Calculated properties

Ta2Pd3S8 (Pbam), at 600 K | r²SCAN | median phonon group velocity (heat-carrying modes, κ_max direction) 2.3 km/s | median lifetime of heat-carrying phonons along the direction of highest thermal conductivity 12 ps